Calculated properties

formula & symmetry & system & method & result \\
\hline
Ni4ZnSb & C2/m & - & GGA-PBEsol & lowest q = 0 optical phonon frequency ν_opt (minus sign if imaginary) 58.85 cm^-1 \\
Ag5Pt & Cmmm & on the lattice of Rh5Pt & r2SCAN+rVV10 & calculated bandgap energy 0.00 eV \\
As2OSe2 & P21 & - & r2SCAN+D4 & me* 0.20 m_e \\
Y8Si5C & I-4 & +1.2% biaxial strain in the (001) plane & HSE & electronic DOS in a window of about ±0.4 eV centered on the Fermi energy 0.268 states/eV per atom; total energy per atom referenced to zero strain 3.769 meV/atom; mean in-plane stress σ∥ (positive = tensile) 2.100 GPa \\
SiSn & P6_3mc & - & GGA-PBEsol & calculated direct gap Eg,dir 0.317 eV \\
CdHg5Se2Te4 & Cm & at 2 GPa & r²SCAN & lowest q = 0 optical phonon frequency ν_opt (minus sign if imaginary) 12.85 cm^-1 \\
BaMnN3 & Cmcm & - & SevenNet-l3i5 (machine-learned potential) & volume 15.7 Å3/atom \\
ZrTiS4Br4 & C2 & - & DFT-LDA & calculated direct gap Eg,dir 0.935 eV \\